Simulation summary

With RPBE//rev-vdW-DF2, we obtain for Al(CH3CH(CH2)CH3)3Cl* → Al(CH3CH(CH2)CH3)3* + Cl* on the Al/Ir-terminated IrAl(110) surface (remark: a bond is so stretched that an adsorbate may be little more than its pieces; the barrier may be far too high, as the path may not begin at the reactant's lowest pose; only an estimate, as no saddle converged) an activation barrier from the adsorbed reactant of 1.21 eV.
Calculations on the reaction N2O* → N2* + O* on Cu(111) with rev-vdW-DF2 (remark: this method missed its lab check; the saddle is mainly another motion than the bond's breaking) yield an activation barrier from the adsorbed reactant of 0.28 eV and an energy of the transition state relative to the gas-phase reactant of 0.13 eV.